We ran HSE06 on the hafnium interstitial in Si (charge +1, spin 3/2, about Td symmetry, nucleus: Si with 4 Si at 2.34 to 2.36 Å, 4.54 Å from the atom with the most spin, mean of 12 alike) (remark: the isotropic part lacks core polarization) and found that its weakest principal silicon-29 hyperfine coupling is -4.96 MHz, its ²⁹Si hyperfine parameter A_2 (principal values ordered by magnitude) is -5.00 MHz and its largest-magnitude principal value of the ²⁹Si hyperfine tensor is -5.26 MHz. We ran HSE06 on r2SCAN+rVV10 geometries on Gd-substituted AlN in the layered hexagonal phase, kept flat, with Gd at 8.33% cation-site occupancy (+2% biaxial strain relative to the wurtzite phase's (0001) plane, one Al₄₄Gd₄N₄₈ SQS cell) (remark: not checked against measurements; 4f levels left out) and found that its top of the valence band relative to that in the wurtzite film after aligning at the anion sites is 1.17 eV and its conduction-band minimum (CBM) position vs. that of the WZ film, with energies lined up at the anions is 0.09 eV. We ran HSE06 on r2SCAN+rVV10 geometries on Al₀.₆₇Sc₀.₃₃N (wurtzite), Ga content 16.7% of cation sites ((0001) thin film, +1% epitaxial strain, one Al₂₄Sc₁₆Ga₈N₄₈ SQS supercell, lowest unconstrained path found for ferroelectric switching of 48 f.u.) (remark: not checked against measurements) and found that its transition-state energy for polarization switching, relative to the initial polar state is 65.3 meV per formula unit. When InGaZnO4 (R3m) with Al on 25% of the In sites (3.1×10²¹ cm⁻³) (crystal with Ga and Zn in separate layers, periodic array of neutral dopants, at the undoped r2SCAN lattice, no spin-orbit coupling) is calculated with TASK on r2SCAN geometries (remark: not checked against measurements), the dopant-induced VB edge shift (host-core reference) is 0.047 eV, the band-unfolding weight of the VBM state is 97 %, the Al character of the VBM is 0.0 %, the shift of the conduction band minimum on doping, referenced to the host atomic cores is 0.101 eV, the unfolded spectral weight of the conduction band minimum is 99 % and the projection of the CBM state onto Al is 2.1 %. We ran optB88-vdW//rev-vdW-DF2 on an adlayer of SiCl on Si-terminated Mo5Si3(110) (1.01 nm² cell) (remark: not checked against measurements) and found that its Ē_f per adsorbate (θ = 1.0 nm⁻², zero of energy: SiH₄(g), HCl(g), H₂(g)) is -1.44 eV, its Ē_f per adsorbate (θ = 2.0 nm⁻², zero of energy: SiH₄(g), HCl(g), H₂(g)) is -1.43 eV, its Ē_f per adsorbate (θ = 3.0 nm⁻², zero of energy: SiH₄(g), HCl(g), H₂(g)) is -1.43 eV, its Ē_f per adsorbate (θ = 4.0 nm⁻², zero of energy: SiH₄(g), HCl(g), H₂(g)) is -1.38 eV, its Ē_f per adsorbate (θ = 6.0 nm⁻², zero of energy: SiH₄(g), HCl(g), H₂(g)) is -1.40 eV and its Ē_f per adsorbate (θ = 7.0 nm⁻², zero of energy: SiH₄(g), HCl(g), H₂(g)) is -1.29 eV. We ran r²SCAN on an O atom (of a hydroxyl; neighbours Zn at 2.02 Å (which has 4 O), Ga at 2.03 Å (5 O), In at 2.30 Å (6 O); H at 0.971 Å; 0.97 Å from the defect) at interstitial H (charge +1; as a hydroxyl; nearest metals Ga at 2.4 Å, In at 2.5 Å, Ga at 2.5 Å, Zn at 2.6 Å and Ga at 2.9 Å) in a-In–Ga–Zn–O with cation ratio In:Ga:Zn = 2:2:1 (remark: not checked against measurements; a learned potential made the glass; without the cell's charged background, about 0.2 eV higher per unit of positive charge; with the core hole its sign may differ) and found that its initial-state O 1s core-level binding energy shift relative to the O average in the defect-free film is 1.18 eV and its O 1s binding energy shift in the initial-state approximation, relative to the same atom without the defect is 0.92 eV. When the gas-phase reaction SiHBr3 → SiHBr2 + Br is calculated with a collision-limit estimate on ωB97M(2)//PBE0-D3(BJ) with Lindemann falloff (remark: not checked against measurements), the log10 of the upper limit to the rate constant in s⁻¹ at 300 °C in 100 Pa of N₂ is -19.1. We ran harmonic transition-state theory on r2SCAN+rVV10//rev-vdW-DF2 on Si₂H₆* → 2 SiH₃* on Cl-precovered Mo(110) (5.3 Cl/nm²) (simulation cell of 1.12 nm² in the surface plane) (remark: the same calculation in rev-vdW-DF2 missed its lab check on clean surfaces' barriers; the layer rearranges into a higher form than its reference, and a lower one may exist) and found that its log10 of the site-normalized backward rate constant in s⁻¹ at unit coverages, 300 °C is -0.2 and its log10 of the reactive sticking coefficient at 300 °C, neglecting site blocking by the layer is 0.0. When the reaction Rh(acac)(CO)2* + H* → Rh(CO)2* + Hacac* on Rh(211) (Hacac: acetylacetone (enol), acac: acetylacetonate) is calculated with RPBE//rev-vdW-DF2, the activation energy relative to the separately adsorbed reactants is 0.72 eV. We ran r²SCAN on SiC (polytype 3C, space group F-43m, dopant Sb, C-site dopant occupancy 3.7%, concentration 1.8×10²¹ cm⁻³) (periodically repeated neutral dopants, lattice constants fixed at the undoped r2SCAN values, no SOC) (remark: not checked against measurements) and found that its shift of the conduction band minimum on doping, referenced to the host atomic cores is -0.180 eV, its unfolded spectral weight of the conduction band minimum is 94 % and its projection of the CBM state onto Sb is 5.5 %. When a surface O atom (bonded to Si, and to Al of the adsorbate; 2.1 Å below the adsorbate-free surface's top heavy atom) beside reacted AlMe2Cl (split into CH3AlCl (on O) and CH3 (on Si)) on amorphous SiO2 with 4.1 F per nm² (coverage 0.69 per nm²) is calculated with HSE06 ΔSCF on r2SCAN+rVV10 geometries (remark: its lab check passed, but had no case like this; one small patch, and a learned potential made the glass; the surface is metastable, as it has a lower form; other products may be lower), the O 1s binding energy (referenced to the vacuum level of the adsorbate-free surface, calibrated to one measured line) is 537.35 eV and the XPS chemical shift of O 1s from the substrate component is -1.45 eV. When the ligand transfer F* + Hacac → acac* + HF, which hands acac to a top Mg atom (originally bonded to 5 F) on MgF2(110) (1.58 nm² cell) is calculated with rev-vdW-DF2//r2SCAN+rVV10 (remark: not checked against measurements), the pre-reaction adsorption energy, negative for a bound state is -1.62 eV, the final-state energy before desorption, relative to the separated reactants is 0.32 eV and the reaction energy ΔE = E(separated products) − E(separated reactants), lowest-energy surface structure found is -0.22 eV.